Ni34Ti3O40 (nickel titanium oxide) in #139 was studied in r²SCAN+U, where its G equals 97 GPa and its tensile modulus equals 249 GPa. Within r²SCAN+rVV10, 2H-MoTe2 is found to have a crystal density of 7.57 g cm⁻³, a decomposition energy ΔEd (compound minus competing phases) of -79 meV/atom and a cohesion energy of 3.98 eV per atom. Experimentally, it has a density of 7.7 g/cm³ (hexagonal, 298 K) and a cohesive energy of 4.05 eV per atom (heats of formation). Within r²SCAN, Ga6As (gallium arsenide) in #166 (temperature: 300) is found to have a r2SCAN BTE 4ph share of heat-carrying phonon scattering at T = 300 K of 12.6 % and a κ-weighted median phonon MFP (r2SCAN, BTE, 300 K) of 111.0 nm. Within r²SCAN, GdFe2Ge2 (gadolinium iron germanide) in #139 is found to have a G of 61 GPa and a tensile modulus of 154 GPa. Within r²SCAN, Rb2CrO3 in C2/c is found to have a volume of 17.0 Å^3/atom. Within r²SCAN, Mn3PtN antiperovskite is found to have a magnetic moment of 0.00 μB per atom. Within r²SCAN+rVV10, the (0001) surface of SrBi2O6 in P-31m (remark: perhaps lowered by a distortion) is found to have a surface energy σ of 1.61 J m-2. Mn5SiB2 in #140 was studied in r²SCAN, where its E_form equals -0.35 eV per atom.